Crystal	Symmetry	Method	Heat of formation [eV atom⁻¹]	lab value
Ti7Al	P-6m2, hexagonal	DFT (r2SCAN)	-0.1	-
CsSbTeO6	Imma	DFT (r2SCAN)	-1.5	-
NaHI2	R-3m, rhombohedral	DFT (PBE)	-0.6	-
LiYbAlF6	P-31c, trigonal	PBE0	-3.7	-
paramelaconite (Cu4O3)	-	DFT (r2SCAN)	-0.6	-
AgBaGdTe3	Cmcm, orthorhombic	DFT (PBE)	-1.3	-
LiBeN	Pmn21, orthorhombic	r2SCAN+rVV10	-1.0	-
MgZn2N2	P-3m1, trigonal	r2SCANh	-0.3	-
Lu4Sc2Ru2Al	Immm, orthorhombic	DFT (r2SCAN)	-0.4	-
PtGa2MoO6	Cmmm, orthorhombic	DFT (r2SCAN)	-1.6	-
Ba5Al12	Immm, orthorhombic	DFT (r2SCAN)	-0.2	-
CrCl2	Immm, orthorhombic	r2SCAN+rVV10	-1.4	CrCl2 (orthorhombic, Pnnm): formation enthalpy = -395.4 kJ/mol (298 K)